Computed values

* freestanding (1̄11)-oriented monoclinic HfO₂ (P21/c) thin film with a thickness of 6 cation layers, with 2 H2O taken up on each face per 44 Å² cell: PBEsol on r²SCAN+rVV10 geometries (remark: not checked against measurements) energy relative to the bulk monoclinic (P21/c) phase and free H2O at 0 K 38.5 meV per cation